DFT results

At the r²SCAN level, U6Ni [I4/mcm] shows a states at Fermi level with spin-orbit coupling of 1.90 per eV per atom.
At the r²SCAN level, SmRh2Sn4 [Pnma] shows a states at Fermi level with spin-orbit coupling of 0.28 per eV per atom.
At the r²SCAN+rVV10 level, Rb2UPuS4 [P2/m] shows a states at Fermi level with spin-orbit coupling of 0.32 per eV per atom.
At the r²SCAN level, MgTi2Co2Ir2Al [P-4m2] shows a states at Fermi level with spin-orbit coupling of 0.30 per eV per atom and a cohesive energy with spin-orbit coupling of 5.29 eV/atom.
According to r²SCAN, Tl2InNpO6 [Fm-3m] has a states at Fermi level with spin-orbit coupling of 0.31 per eV per atom.
At the r²SCAN+rVV10 level, La6SnAs2Se3 [C2/m] shows a states at Fermi level with spin-orbit coupling of 0.35 per eV per atom.
At the r²SCAN+rVV10 level, Ac2RhBr [R-3m] shows a states at Fermi level with spin-orbit coupling of 0.19 per eV per atom.
At the r²SCAN level, Mg13Au2 [P-1] shows a states at Fermi level with spin-orbit coupling of 0.35 per eV per atom.
According to r²SCAN, TiAu4 [Immm] has a states at Fermi level with spin-orbit coupling of 0.48 per eV per atom.
According to r²SCAN+rVV10, LaBiIn2Se4 [P2/m] has a states at Fermi level with spin-orbit coupling of 0.02 per eV per atom.
At the r²SCAN level, CaYPt2Ga4 [Amm2] shows a states at Fermi level with spin-orbit coupling of 0.40 per eV per atom.
At the r²SCAN+rVV10 level, CuI3 [P-1] shows a states at Fermi level with spin-orbit coupling of 0.23 per eV per atom.
According to r²SCAN+rVV10, La5RuTe2 [Pbam] has a states at Fermi level with spin-orbit coupling of 0.66 per eV per atom.
According to r²SCAN, Pt2MnAl [P4/mmm] has a states at Fermi level with spin-orbit coupling of 0.19 per eV per atom and a cohesive energy with spin-orbit coupling of 5.17 eV/atom.
At the r²SCAN+rVV10 level, BaAuAs [P-6m2] shows a states at Fermi level with spin-orbit coupling of 0.05 per eV per atom.
According to r²SCAN+U, Yb2NiRuO6 [C2/m] has a states at Fermi level with spin-orbit coupling of 0.95 per eV per atom.